Simulation summary

Formula  Space group  Case  Theory  Remark  Voronoi spin population of the atom [electrons]
zinc-blende InP  F-43m  Fe on In's site, charge -1, spin 2, about D2d symmetry, nucleus: In with 4 P at 2.56 Å, 8.34 Å from the atom with the most spin, mean of 4 alike  PBEsol on HSE06 geometries  a mean over unlike nuclei or directions; another electronic state than HSE06's  0.002